We ran DD-PBE0 on an interstitial N2 molecule in amorphous In-Ga-Zn oxide (In:Ga:Zn = 3:1:2) (at a site beside a void where it rests at charge 0 as an N2 molecule, with N bonded to In at 2.56 Å, and N bonded to no metal, Fermi level at the conduction band minimum, against N2 gas) (remark: a learned potential made the glass; not checked against measurements; without dispersion; one site in one model) and found that its formation energy (charge 0) is 1.47 eV. We ran optB88-vdW//rev-vdW-DF2 on MoCl adsorbed on Mo(110) precovered with 7.1 N per nm² (1.12 nm² cell) (remark: the same calculation in rev-vdW-DF2 missed its lab check on clean surfaces) and found that its formation energy (against Mo(s), HCl(g) and H2(g)) is -1.08 eV and its change in adsorption energy from the clean surface (positive if weaker) is -0.22 eV. When Al(CH3CH(CH2)CH3)Cp adsorbed on Al-terminated RuAl(100) is calculated with optB88-vdW//rev-vdW-DF2 (remark: the same calculation in rev-vdW-DF2 missed its lab check), the formation energy (against Al(s), CH4(g) and H2(g)) is 7.01 eV. When oxygen vacancy (V_O) close to the interface between amorphous HfO2 and amorphous InGa3Zn2O8 (layer: amorphous HfO2, distance from interface 2: 5.5 Å, bonded atoms: 4 Hf, Fermi level: VBM of a-InGa3Zn2O8, reference: O2 molecules) is calculated with HSE06 (remark: one site in one model; not checked against measurements), the formation energy (charge +1) is 2.45 eV and the formation energy (charge 0) is 6.13 eV. When N on O's site in amorphous In-Ga-Zn oxide (In:Ga:Zn = 1:1:4) (at an O site originally bonded to Ga at 1.85 Å, Ga at 1.85 Å, Zn at 1.92 Å, Fermi level at the conduction band minimum, against ½N2 and ½O2) is calculated with r²SCAN (remark: a learned potential made the glass; not checked against measurements, and a related check on crystals missed; a single hole may be bound too weakly; one site in one model), the formation energy (charge 0) is 4.38 eV. When Co(CH3N(CH3)CH2CHN(CH3)CH3) adsorbed on Co(0001) is calculated with rev-vdW-DF2 (remark: this method missed its lab check), the formation energy (against Co(s), CH4(g), NH3(g) and H2(g)) is 5.46 eV. We ran r²SCAN on N on O's site in amorphous InGaZnO4 (at an O site originally bonded to In at 2.06 Å, Zn at 2.16 Å, In at 2.21 Å, In at 2.24 Å, Fermi level at the conduction band minimum, against ½N2 and ½O2) (remark: a learned potential made the glass; not checked against measurements, and a related check on crystals missed; a single hole may be bound too weakly; one site in one model) and found that its formation energy (charge 0) is 4.76 eV. When cyclo[C(CHCH3)CCHCHCH] adsorbed on Ni/Si-terminated NiSi(111) is calculated with r²SCAN+rVV10//rev-vdW-DF2 (remark: the same calculation in rev-vdW-DF2 missed its lab check), the formation energy (against CH4(g) and H2(g)) is 6.97 eV. We ran optB88-vdW//rev-vdW-DF2 on ScCp adsorbed on Sc/Si-terminated ScSi(010) (axes c < a < b) (remark: the same calculation in rev-vdW-DF2 missed its lab check; the program warned about an electronic state) and found that its formation energy (against Sc(s), CH4(g) and H2(g)) is 4.44 eV. When Al(C2H5)(ads) on RhAl(110) with Al/Rh termination is calculated with RPBE//rev-vdW-DF2 (remark: the same calculation in rev-vdW-DF2 missed its lab check), the formation energy (against Al(s), CH4(g) and H2(g)) is 0.30 eV. When SiH2Cl* on Si-terminated CoSi2(111) precovered by SiCl* at 5.4 nm⁻² (slab cell with a surface area of 1.12 nm²) is calculated with r²SCAN+rVV10//rev-vdW-DF2 (remark: the same calculation in rev-vdW-DF2 missed its lab check on clean surfaces), the formation energy (against SiH4(g), HCl(g) and H2(g)) is -1.80 eV and the change in adsorption energy from the clean surface (positive if weaker) is 0.09 eV. When CHCHCHCCHCO adsorbed on Ir(111) is calculated with r²SCAN+rVV10//rev-vdW-DF2 (remark: the same calculation in rev-vdW-DF2 missed its lab check), the formation energy (against CH4(g), H2O(g) and H2(g)) is 6.03 eV.